DFT results

Cs2CuFeCl6 in I4/mmm by r2SCAN+U+rVV10 → atomic volume 25.1 Å³/atom
CuFeO₃ in #194 by r2SCAN+U → calculated density 5.36 g/cm^3, formation energy with respect to competing phases 186 meV atom⁻¹
NiAl₃O₄(OH)₄ in #4 by r2SCAN+U → E_f -2.17 eV per atom
Co₂As₂O₇ in #162 by r2SCAN+U → min(E_non-FM) − E_FM -5 meV per magnetic atom
Li₂CaNiS₃ in #160 by DFT (r2SCAN) → E_f -1.39 eV per atom
NiMnIn₂O₆ in #14 by r2SCAN+U → bulk elastic modulus 194 GPa
Cu₂NiN₂F₄ in #10 by r2SCAN+rVV10 → E_f -1.31 eV per atom
CoBe₂Si in #225, (111) surface plane, ISPIN = 1 by DFT (r2SCAN) → surface energy 1.48 J/m2